With r2SCAN, we obtain for BaInGeH [No. 156] a κL along the highest-κ direction at room temperature (r2SCAN, BTE) of 5.06 W m⁻¹ K⁻¹.
With r2SCAN, we obtain for ScGe [No. 63] an electrical resistivity of a square nanowire 8 nm wide at room temperature (r2SCAN, with any SOC correction) of 16.9 μΩ·cm, a Drude momentum relaxation time of electrons at room temperature in r2SCAN, with any spin-orbit coupling correction included of 14.2 fs, a ρph(77 K) from Ziman's formula (r2SCAN, with any SOC correction) of 2.67 μΩ·cm, a r2SCAN plasma energy including any spin-orbit correction of 3.98 eV, a temperature coefficient of the phonon-limited resistivity at room temperature (r2SCAN, with any spin-orbit correction) of 0.377 % per K and an electrical resistivity anisotropy ratio (max/min) of 5.73.
Calculations on Pd3Se2 [R32] with r2SCAN yield a λ⟨ω²⟩ (r2SCAN, with any SOC correction) of 75 meV² and a logarithmic moment ω_log of the Eliashberg spectral function at the r2SCAN level, after any spin-orbit correction of 14.4 meV.
Calculations on BiGaTe [No. 62] with G0W0@r2SCAN yield an n-type Fermi surface complexity factor Nv*K* from G0W0 of 3, a G₀W₀ conduction-band effective mass in the light-mass direction of 0.08 m_e, a G₀W₀ conduction-band effective mass in the heavy-mass direction of 0.64 m_e, an assured electron complexity factor (G0W0) of 3 and an assured DOS mass md* for electrons from G₀W₀ of 0.36 m_e.
With isotropic Eliashberg theory in PBEsol, we obtain for NdCu4Be [No. 187] an isotropic Eliashberg Tc of 1.6 K.
With r2SCAN with the coupling to phonons, we obtain for Cs2K [No. 139] a r2SCAN Sommerfeld coefficient of 8.64 mJ/(mol K²).
With r2SCAN, we obtain for NiCuSb2 [P-3m1] a shear modulus of 43 GPa and an elastic modulus of 114 GPa.
With r2SCAN, we obtain for Ti2Pd3Pt3 [P63/mmc] a formation energy of -0.8 eV atom⁻¹.
With HSE06, we obtain for Sr3AlSb3 [No. 64] a computed band gap of 1.0 eV. Experimentally, it has a band gap of 0.7 eV.
With HSE06, we obtain for SrSn3S4 [No. 166] a computed band gap of 0.6 eV.
With r2SCAN, we obtain for CrSi [P213] a B0 of 159 GPa.
Calculations on Ge5Te6 [No. 12] with r2SCAN yield a formation energy of 0.0 eV atom⁻¹.
With HSE06, we obtain for Ruddlesden-Popper Ba2ZrO4 a computed band gap of 4.6 eV.
With r2SCAN, we obtain for HfZr2Si2 [No. 127] a formation energy of -0.9 eV atom⁻¹.
With r2SCAN, we obtain for pyrochlore Nd2Zr2O7 a formation energy of -3.7 eV atom⁻¹. In experiments on it, the formation enthalpy is -4122 kJ/mol (298 K).
Calculations on Hf2PtN [No. 63] with G0W0@r2SCAN yield a G0W0 electron lifetime at 2 eV of 7.2 fs, a mean free path for inelastic scattering of 2 eV electrons at the G0W0 level of 2.5 nm, a mean free path for inelastic scattering of 5 eV electrons at the G0W0 level of 0.8 nm, a G0W0 hole lifetime at 2 eV of 6.5 fs and a hole λ_inel (2 eV, G₀W₀) of 2.27 nm.
Calculations on Ag4TeSe2 [No. 1] with r2SCAN yield a formation energy of -0.1 eV atom⁻¹.
Calculations on KNiPO4 [No. 33] with r2SCAN+U yield a net spin moment of 0.0 μB/atom.
Calculations on NiSn [P6/mmm] with r2SCAN, with independent particles yield a k (film, λ = 248 nm) of 2.62 and a n_film(248 nm) of 1.92.
With r2SCAN+rVV10, we obtain for Sc3GeC [No. 221] a B0 of 114 GPa.
With r2SCAN+rVV10, we obtain for a (301) slab of olivine-type Cd2GeO4 a surface energy γ of 1.0 J m⁻².
With r2SCAN, with independent particles, we obtain for weberite-type La3TaO7 [No. 63] (gap: own) a largest principal refractive index in the long-wavelength limit of 2.15 and an effective single-oscillator energy of 8.0 eV.
With r2SCAN+rVV10, we obtain for LiGe3SbTe5 [No. 160] a net spin moment of 0.0 μB/atom.
Calculations on YScO3 [No. 62] with HSE06 yield a computed smallest direct gap of 6.34 eV.
With HSE06 with independent particles, at long wavelengths, we obtain for In2Se2S [No. 109] a static-limit birefringence Δn(0) at the HSE06 independent-particle level of 0.020 and a long-wavelength refractive index (HSE06-IPA) of 2.24.
Calculations on a (10-11) slab of Li2Ta4O11 [No. 167] with r2SCAN+rVV10 yield a surface energy γ of 1.4 J m⁻².
With r2SCAN, we obtain for Sr4ZnIr3O12 [No. 2] an attenuation length at a wavelength of 30.4 nm from time-dependent DFT of 12.6 nm, an attenuation length at a wavelength of 58.4 nm from time-dependent DFT of 8.8 nm, a TD-DFT reflectivity R at λ = 30.4 nm of 2.51 % and a TD-DFT reflectivity R at λ = 58.4 nm of 6.2 %.
Calculations on CaFeO2 [No. 113] with HSE06 (remark: without scattering by spins) yield a κph(300 K) along a from HSE06 Boltzmann transport calculations of 9.34 W m⁻¹ K⁻¹, a κL along b at room temperature (BTE, HSE06) of 9.34 W m⁻¹ K⁻¹, a HSE06 κph(300 K) along the crystallographic c axis from the Peierls–Boltzmann equation of 5.92 W m⁻¹ K⁻¹, an isotropic average of κl at room temperature in the absence of isotopic disorder (HSE06 Boltzmann transport calculation) of 8.25 W m⁻¹ K⁻¹ and a BTE-calculated κ_latt in the direction of easiest heat flow at room temperature (DFT-HSE06) of 9.34 W m⁻¹ K⁻¹.
Calculations on W3Ni2N [No. 213] with r2SCAN yield an Ep,mid/Ep,max of the three principal plasma energies of 1, an α_sol (flat surface) of 39 %, a daylight transmittance at a film thickness of 200 nm of 0.00 %, a Q_LSP (−ε′/ε″) at 555 nm of 0.00, a reflectance at 555 nm of 59 % and a difference in %R between polarizations (λ = 555 nm) of 0 points.
With r2SCAN with the gap of HSE06, with independent particles, we obtain for BiAuO2 [No. 11] a k (film, λ = 633 nm) of 0.00 and a n_film(633 nm) of 2.74.
Calculations on CuCdGaS3 [No. 8] with r2SCAN+rVV10 yield a r2SCAN phonon thermal conductivity in the a direction at room temperature from Boltzmann transport theory of 5.65 W m⁻¹ K⁻¹, a lattice contribution to the thermal conductivity along b at room temperature (Boltzmann transport, r2SCAN meta-GGA) of 7.38 W m⁻¹ K⁻¹, a c-axis lattice thermal conductivity at room temperature from the Boltzmann transport equation with r2SCAN of 5.31 W m⁻¹ K⁻¹, a phonon mean free path at which the normalized cumulative κL reaches 0.5 (BTE with r2SCAN, T = 300 K) of 110.6 nm, an average lattice thermal conductivity κL at room temperature without isotope scattering (Boltzmann transport equation, r2SCAN) of 6.31 W m⁻¹ K⁻¹ and a Γ_4ph/Γ_total of heat-carrying phonons at room temperature (r2SCAN, BTE) of 20.0 %.
With r2SCAN, we obtain for a (110) slab of NaScGe2O6 [No. 15] a valence band maximum below the vacuum level of 7.4 eV.